First-principles data

crystal & case & method & remark & result \\
\hline
(EtCp)2Ru/Rh(111), bare surface & molecularly adsorbed at 1.01 per nm² & r²SCAN+rVV10 & partly dissociated, with a bond stretched by over 18% & maximum adsorption-induced Ru–C bond length change 2.662 angstrom; maximum change in C–C bond length upon adsorption 0.059 angstrom; maximum adsorption-induced C–H bond length change 0.057 angstrom \\
amorphous SiO2 with 4.1 OH per nm² & band of the Si-O stretch of OH bonded to Si (the lower in wavenumber of 2 such; one mode per cell) at the reacting site before the step O-H* + O-Hf(NEtMe)3* → (O)2Hf(NEtMe)2* + HNEtMe (earlier: Hf(NEtMe)4 binds at O-H and loses NEtMe as HNEtMe), 1.5 nm² cell & r²SCAN+rVV10 & such values missed their lab check in r2SCAN+rVV10; one small patch, and a learned potential made the glass; less sure, as it couples to atoms that were held & harmonic vibrational wavenumber ν̃ 915 cm⁻¹; harmonic wavenumber ν̃ of the deuterated analogue (D instead of H) 918 cm⁻¹ \\
Eu-doped polar orthorhombic ZrO₂ (Pca2₁) with Eu on 6.25% of cation sites and charge-compensating vacancies on 1.56% of O sites & at zero stress, one Zr₃₀Eu₂O₆₃ SQS realization, spatially uniform switching, roles of polar and spacer layers exchanged & LDA & not checked against measurements & energy barrier to polarisation reversal, ΔE_b 16.4 meV per formula unit; ΔE between final and initial polarization states, E_final − E_initial, with dopants kept on their original sites 8.4 meV per formula unit; half the switched polarization along c 49.2 μC cm⁻² \\
amorphous Ga-Zn oxide (Ga:Zn = 1:5) & Zn atom (bonded to 4 O and 1 H; to 4 O without the defect; 1.78 Å from the defect) at interstitial H (charge -1; as H on metal; nearest metals Zn at 1.7 Å, Zn at 1.8 Å, Zn at 2.8 Å, Zn at 3.3 Å and Zn at 3.4 Å) & LAK on r²SCAN geometries & such values missed their lab check; a learned potential made the glass; usually not the lowest form at this charge & electric quadrupole interaction constant C_Q(⁶⁷Zn) 15.6 MHz \\
H on O's site in a stack of amorphous ZrO2 between TiN(001) electrodes with 5.2 more O per nm² & 1.9 Å from the electrode's outer plane at interface 1, at a site bonded to 1 Ti + 2 Zr, 8.6×10¹³ per cm² & HSE06 & one site in one model; includes a wider rearrangement of the stack; only its sign was checked against measurements & ΔΦ_B,n (> 0 when the effective work function increases) -0.16 eV \\
amorphous form of Ga₂O₃ & O atom (neighbours Ga at 1.81 Å (which has 4 O), Ga at 1.82 Å (4 O), Ga at 1.92 Å (3 O); 3.01 Å from the defect) at an O vacancy (charge 0; the missing O was bonded to 3 Ga; nearest metals Ga at 1.6 Å, Ga at 1.6 Å, Ga at 2.7 Å, Ga at 3.1 Å and Ga at 3.6 Å) & LAK with a full core hole on r²SCAN geometries & such values missed their lab check; a learned potential made the glass & defect-induced shift of the same atom's O K-edge onset -0.45 eV; O K-edge NEXAFS centroid shift referenced to the same atom without the defect 0.13 eV \\
Nb-substituted perovskite KTaO₃ (6 Nb on Ta sites per 8 formula units) & single quasi-random supercell, zero stress & HSE06 on r²SCAN+rVV10 geometries & not checked against measurements & ΔE_f w.r.t. 0.25 KTaO₃ + 0.75 KNbO₃ (both perovskite) 8.6 meV per formula unit \\
activated complex for fluorine diffusion into the (110) face of RhAl terminated by aluminum and rhodium & the most weakly bound atom of an adsorbed layer of 10.6 F atoms/nm² (8 per cell), with the others left on the surface, between its most stable site on the surface and that 2.15 to 4.3 Å deep & rev-vdW-DF2 & the layer reconstructs the surface, and other reconstructions may be lower & magnitude of the largest host-atom displacement from all F in the simulation cell 1.92 angstrom; energy needed to deform the host lattice to accommodate all F atoms in the cell 8.24 eV \\
gaseous TiCp(NH2)3 & name: triamido(cyclopentadienyl)titanium & binary-encounter-Bethe (BEB) theory on G0W0 levels//ωB97X-D3(BJ) & not checked against measurements & electron-impact total ionization cross section (TICS) at 70 eV 25.7 Å²; electron-impact total ionization cross section (TICS) at 100 eV 24.9 Å²; electron-impact total ionization cross section (TICS) at 200 eV 19.8 Å²; electron-impact total ionization cross section (TICS) at 500 eV 11.6 Å²; electron-impact total ionization cross section (TICS) at 1000 eV 7.07 Å² \\
the reaction Ir(cod)(Cp)* + H* → Ir(cod)* + CpH* on Ir(211) & cod: 1,5-cyclooctadiene & harmonic transition-state theory on r²SCAN+rVV10//rev-vdW-DF2 & the same calculation in rev-vdW-DF2 missed its lab check on barriers; an adsorbate's ring lies on the surface, and has nearly left its metal; the saddle is only one stage's, and another may be higher; the barrier may be far too high, as the path may not begin at the reactant's lowest pose; DFT didn't follow the whole path & log₁₀(k_1/s⁻¹), forward step, per site with θ = 1 for each adsorbed reactant, T = 200 °C -20.2; log₁₀(k_1/s⁻¹), forward step, per site with θ = 1 for each adsorbed reactant, T = 300 °C -14.4; log₁₀(k_1/s⁻¹), forward step, per site with θ = 1 for each adsorbed reactant, T = 400 °C -10.2 \\
4H-SiC & (Ge_{Si}–Hᵢ) defect complex, quasi-cubic (k) Si site, total magnetic moment 0 μB for q = +1 and 1 μB for q = 0, metastable configuration for q = +1 & r2SCAN & a lower electronic state was found; one charge is never the lowest (negative U); one vibration describes it poorly; such values missed their lab check & Huang–Rhys factor in charge state +1, starting from the geometry of charge state 0 17; effective phonon frequency ħΩ for charge state +1 in the +1/0 configuration coordinate diagram 141 meV; effective phonon frequency ħΩ for charge state 0 in the +1/0 configuration coordinate diagram 70 meV \\
monoclinic HfO₂ & (Ba_{Hf}–W_{Hf}) defect complex, charge -1, spin 1/2, about C1 symmetry, nucleus: O with 1 W at 2.11 Å and 3 Hf at 2.20 to 2.30 Å, 2.11 Å from the atom with the most spin & r²SCAN on HSE06 geometries & in a test radical the isotropic part was over 25% off the all-electron value & a_iso(¹⁷O) -8.22 MHz; anisotropic part b of the ¹⁷O hyperfine interaction (A∥ = a_iso + 2b) -5.66 MHz \\